First-principles data

A (0001) film of Mg3Bi2 (about 14 Å thick, with As for the outermost Bi) was studied in PBEsol, where its electron affinity equals 5.0 eV.

A Sn(Nb) center (site 2 of 2) in C5Nb2Ti2W in #160 (1-in-8 replacement) was studied in vdW-DF3-opt1 (remark: doubtful: it includes the strain energy of another functional's geometry), where its substitution energy equals 5.9 eV.